{"compound": "La3Bi2Se(10-10) slab", "space_group": "No. 164", "system": "7.8 Å thick film", "method": "DFT (r2SCAN)", "γ_surf [J/m^2]": 1.18}
{"compound": "Pd2PtGe2(0 1 0) slab", "space_group": "No. 36", "system": "6.8 Å thick film", "method": "DFT (PBEsol)", "γ_surf [J/m^2]": 1.09}
{"compound": "Nb6WRh(1 0 0) slab", "space_group": "No. 139", "system": "6.8 Å thick film", "method": "hybrid DFT (HSE06)", "remark": "doubtful: it includes the strain energy of another functional's geometry", "γ_surf [J/m^2]": 2.67}
{"compound": "In2S2Se", "space_group": "C2/c", "system": "(001) surface, 11.9 Å film", "method": "DFT-LDA", "remark": "doubtful: it includes the strain energy of another functional's geometry", "γ_surf [J/m^2]": 0.22}
{"compound": "Ir3Ni", "space_group": "I4/mmm", "system": "(100) surface, 7.5 Å film", "method": "DFT (r2SCAN)", "γ_surf [J/m^2]": 3.02}
{"compound": "TiAu4", "space_group": "I4/m", "system": "(100) surface, 12.9 Å film", "method": "DFT (PBEsol)", "γ_surf [J/m^2]": 1.89}
{"compound": "HfRu2Ge(1 1 0) slab", "space_group": "No. 225", "system": "8.8 Å thick film", "method": "r2SCAN+SOC", "remark": "doubtful: it includes the strain energy of another functional's geometry", "γ_surf [J/m^2]": 2.23}
{"compound": "Ti5In", "space_group": "Cmmm", "system": "(100) surface, 8.2 Å film", "method": "DFT (PBEsol)", "γ_surf [J/m^2]": 1.87}
{"compound": "Mn2FeSn(1 1 0) slab", "space_group": "No. 216", "system": "8.4 Å thick film", "method": "DFT (PBEsol)", "γ_surf [J/m^2]": 2.12}
{"compound": "SrZn2In(11-20) slab", "space_group": "No. 160", "system": "4.4 Å thick film", "method": "rev-vdW-DF2", "remark": "doubtful: it includes the strain energy of another functional's geometry", "γ_surf [J/m^2]": 0.77}
{"compound": "InGeI3(1 1 0) slab", "space_group": "No. 63", "system": "16.5 Å thick film", "method": "DFT (PBEsol)", "γ_surf [J/m^2]": 0.17}
{"compound": "MgScRhZn(1 1 0) slab", "space_group": "No. 216", "system": "9.0 Å thick film", "method": "DFT-LDA", "remark": "doubtful: it includes the strain energy of another functional's geometry", "γ_surf [J/m^2]": 1.61}
{"compound": "Ag2GeSSe2(1 0 0) slab", "space_group": "No. 36", "system": "6.1 Å thick film", "method": "DFT (r2SCAN)", "γ_surf [J/m^2]": 0.17}
{"compound": "Ca2Pd3Sb2(1 0 0) slab", "space_group": "No. 12", "system": "14.9 Å thick film", "method": "PET-MAD-S 1.6 (machine-learned potential)", "γ_surf [J/m^2]": 0.78}
{"compound": "V4CuTe8", "space_group": "F-43m", "system": "(001) surface, 10.7 Å film", "method": "PET-OMat-S (machine-learned potential)", "γ_surf [J/m^2]": 0.30}
{"compound": "BaMgZn2Ga2(11-20) slab", "space_group": "No. 164", "system": "6.6 Å thick film", "method": "DFT (PBEsol)", "γ_surf [J/m^2]": 0.82}
{"compound": "CdZn3Se2Te2", "space_group": "R3m", "system": "(11-20) surface, 4.2 Å film", "method": "vdW-DF3-opt1", "remark": "doubtful: it includes the strain energy of another functional's geometry", "γ_surf [J/m^2]": 0.35}
{"compound": "Y4CoAg", "space_group": "C2/c", "system": "(110) surface, 13.5 Å film", "method": "MACE-MPA-0 (machine-learned potential)", "γ_surf [J/m^2]": 0.67}
{"compound": "MoZn3", "space_group": "P63/mmc", "system": "(0001) surface, 6.6 Å film", "method": "DFT (r2SCAN)", "γ_surf [J/m^2]": 1.82}
{"compound": "Ba2NiF6(10-10) slab", "space_group": "No. 164", "system": "9.9 Å thick film", "method": "LDA+U", "remark": "doubtful: it includes the strain energy of another functional's geometry", "γ_surf [J/m^2]": 0.93}
{"compound": "PbAl2ZrO6", "space_group": "P-3m1", "system": "(11-20) surface, 6.9 Å film", "method": "DFT (r2SCAN)", "γ_surf [J/m^2]": 0.52}
{"compound": "Au7Ag2(10-10) slab", "space_group": "No. 162", "system": "8.6 Å thick film", "method": "DFT (r2SCAN)", "γ_surf [J/m^2]": 1.05}
{"compound": "AgAl", "space_group": "C2/m", "system": "(100) surface, 12.2 Å film", "method": "vdW-DF-C09", "remark": "doubtful: it includes the strain energy of another functional's geometry", "γ_surf [J/m^2]": 1.47}
{"compound": "AgBiSF2(1 0 0) slab", "space_group": "No. 63", "system": "3.8 Å thick film", "method": "PET-MAD-S 1.6 (machine-learned potential)", "γ_surf [J/m^2]": 0.21}